compound & system & theory & remark & result \\
\hline
($\bar{1}$11)-oriented monoclinic HfO$_2$ after surface hydroxylation (2.3 × 10¹⁴ terminal and 2.3 × 10¹⁴ bridging OH groups/cm²) & F atom (bonded to Ta, and to Hf of the surface; F-Ta 2.05 Å, F-surface Hf 2.13 Å) of intact adsorbed TaF5, coverage 0.76 × 10¹⁴ cm⁻² & r2SCAN on r2SCAN+rVV10 geometries & partly dissociated, with a bond stretched by over 18%; a bond of the surface opens & Bader charge on F in the ground state -0.72 e; Q$_{Bader}$ of F (final state, incl. core-hole charge) 0.00 e; Bader electron gain ΔN of the adsorbate in response to core ionization (overestimates the transferred charge) 0.25 \\
bare (10$\bar{1}$0) face of AlN & F atom (bonded to C; F-C 1.30 Å; one of 2 alike) of intact adsorbed hexafluorobutadiene, coverage 1.08 × 10¹⁴ cm⁻² & r2SCAN on r2SCAN+rVV10 geometries & at best metastable, as a reacted form is lower & Bader charge on F in the ground state -0.65 e; Q$_{Bader}$ of F (final state, incl. core-hole charge) 0.08 e; Bader electron gain ΔN of the adsorbate in response to core ionization (overestimates the transferred charge) 0.21 \\
bare, unpassivated ($\bar{1}$11) surface of the monoclinic polymorph of ZrO$_2$ & F atom (in F3S; bonded to S, and to Zr of the surface; F-S 1.86 Å, F-surface Zr 2.29 Å) of reacted SF4 (split into F3S (on O and Zr) and F (on Zr)), coverage 0.75 × 10¹⁴ cm⁻² & r2SCAN on r2SCAN+rVV10 geometries & other products may be lower & Bader charge on F in the ground state -0.66 e; Q$_{Bader}$ of F (final state, incl. core-hole charge) 0.01 e; Bader electron gain ΔN of the adsorbate in response to core ionization (overestimates the transferred charge) 0.25 \\
bare Cu2O(111) & F atom (in C5HF6O2; bonded to C; one of 6 alike) of reacted hexafluoroacetylacetone (enol) (split into C5HF6O2 (on Cu) and H (on O)), coverage 0.81 per nm² & r2SCAN on r2SCAN+rVV10 geometries & another termination may be more stable; the surface is metastable, as it has a lower form; includes a rearrangement of the slab; other products may be lower & Bader charge on F in the ground state -0.66 e; initial-state F 1s CLS range over like atoms (max − min) 0.16 eV \\
clean (101)-oriented anatase-type TiO$_2$ surface & F atom (in F3Si; bonded to Si; one of 2 alike) of reacted SiF4 (split into F3Si (on O and Ti) and F (on Ti)), coverage 0.86 × 10¹⁴ cm⁻² & r2SCAN on r2SCAN+rVV10 geometries & other products may be lower & Bader charge on F in the ground state -0.82 e; Q$_{Bader}$ of F (final state, incl. core-hole charge) 0.02 e; Bader electron gain ΔN of the adsorbate in response to core ionization (overestimates the transferred charge) 0.16; initial-state F 1s CLS range over like atoms (max − min) 0.05 eV \\